First-principles data

ScAg3Au [Cm] by r2SCAN => optical absorption per unit volume of a small spherical particle in water between 400 and 700 nm 17 μm²/μm³, optical absorption per unit volume of a small spherical particle in water between 700 and 1350 nm 3.7 μm²/μm³
TlCrOsO₆ [P312] by r2SCAN => Tl 6s orbital occupancy per atom 0.9, occupied Tl 6s band centre relative to E_F -5.86 eV, Tl 6p orbital occupancy per atom 0.6, occupied Tl 6p band centre relative to E_F -4.94 eV, Cr 3d orbital occupancy per atom 4.0, occupied Cr 3d band centre relative to E_F -2.63 eV
Pd₃PtSb₂ [Cmc2₁] by r2SCAN => L* 80, color coordinate a* 2, b* coordinate in CIELAB colour space 3, colour coordinate C* (CIELAB) 4
CaV₃O(PO₄)₃ [P2₁] by r2SCAN+U shifted to the HSE06 gap => refractive index n (λ → ∞) 1.78, optical dielectric constant 3.16, refractive index at 589 nm 1.82, Δn(λ → ∞) 0.037, refractive-index anisotropy at 589 nm 0.050, photon energy at which the direct absorption coefficient reaches 1 μm⁻¹ 2.93 eV
PtTeSe₄ [C2/m] by r2SCAN+rVV10 => electron mass parallel to the a-axis 0.30 mₑ, effective mass of electrons along the crystallographic b axis 0.30 mₑ, electron effective mass perpendicular to the ab plane 0.48 mₑ
KBaOF [R3m] by r2SCAN shifted to the HSE06 gap => refractive index n (λ → ∞) 1.67, optical dielectric constant 2.78, refractive index at 589 nm 1.69, Δn(λ → ∞) 0.056, refractive-index anisotropy at 589 nm 0.062, Abbe number 39
ordered Hf₀.₅Zr₁.₅Rh [P4mm] by r2SCAN => maximum ρλ over the transport axes 18.0 ×10⁻¹⁶ Ω m²
YIrGe2 [Immm] by r2SCAN => electronic density of states N(E_F) with SO coupling 0.31 per eV per atom
PtAu4 [I4/m] by r2SCAN => maximum ρλ over the transport axes 10.7 ×10⁻¹⁶ Ω m²
AgAu2Zn8 [Immm] by r2SCAN => electronic density of states N(E_F) with SO coupling 0.22 per eV per atom
Ti₄GePN₂ [P6̄m2] by r2SCAN => orbital-resolved DOS at E_F for Ti 3d (eV⁻¹ per Ti atom) 0.61, orbital-resolved DOS at E_F for Ge 4s (eV⁻¹ per Ge atom) 0.025, orbital-resolved DOS at E_F for Ge 4p (eV⁻¹ per Ge atom) 0.24, orbital-resolved DOS at E_F for P 3p (eV⁻¹ per P atom) 0.065, orbital-resolved DOS at E_F for N 2p (eV⁻¹ per N atom) 0.048
Ca₂Cu₂Zn [C2/c] by r2SCAN => orbital-resolved DOS at E_F for Ca 3d (eV⁻¹ per Ca atom) 0.48, orbital-resolved DOS at E_F for Cu 3d (eV⁻¹ per Cu atom) 0.068, orbital-resolved DOS at E_F for Zn 3d (eV⁻¹ per Zn atom) 0.006
Ag2SiS3 [Cmc21] by HSE06 => calculated E_g^dir 2.81 eV, calculated energy gap including spin-orbit interaction 2.34 eV
LaHfIr₂Al [I4̄m2] by r2SCAN => first-neighbor distance r(Hf–Ir) 2.63 Å, first-neighbor distance r(Ir–Al) 2.63 Å, first-neighbor distance r(La–Ir) 3.25 Å
C₈H₈HoNO₉ [P1̄] by r2SCAN+rVV10 => density of states effective mass of holes 11 mₑ, effective density of states in the valence band at 300 K 9.5e+20 cm^-3, energy spacing of the two uppermost valence bands 0.07 eV
Rb₃OI [P6₃/mmc] by r2SCAN+rVV10 => bandgap pressure coefficient α_P 96.2 meV/GPa, calculated derivative of the band gap with respect to ln V -1.65 eV, calculated rate of change of the minimum vertical gap with the natural logarithm of volume -1.65 eV, inverse volume compressibility 17.2 GPa
Mo₉O₂₅ [Pc] by HSE06 => calculated band gap 0.00 eV
FrInO₂ [I4̄2d] by r2SCAN => E above hull 1 meV/atom, theoretical density 7.01 g/cc, formation energy per atom including spin-orbit coupling -1.625 eV/atom
Na₃Dy₃SnSe₈ [R3̄m] by r2SCAN+rVV10 => effective mass of electrons in the (001) plane 0.19 mₑ, electron effective mass along the c axis 0.62 mₑ
Sc₃Rh₄Bi [R3̄m] by r2SCAN => average interband dielectric loss factor ε″ over the 800–2500 nm band 34
LaSc₂Cu₉ [P6₃/mmc] by r2SCAN => L* 80, color coordinate a* 4, b* coordinate in CIELAB colour space 13, colour coordinate C* (CIELAB) 13
Au₂GaBi [C2/m] by r2SCAN => Au 5d orbital occupancy per atom 9.6, occupied Au 5d band centre relative to E_F -4.84 eV, Ga 4s orbital occupancy per atom 1.5, occupied Ga 4s band centre relative to E_F -6.25 eV, Ga 4p orbital occupancy per atom 2.1, occupied Ga 4p band centre relative to E_F -3.98 eV
Ti₂Mo₁₃ [P1̄] by r2SCAN => mean net atomic charge of Ti from Bader analysis 1.20 e, mean net atomic charge of Mo from Bader analysis -0.18 e
Ca₂Rh₅InP₂ [P4/mbm] by r2SCAN => volume 16.4 Å³/atom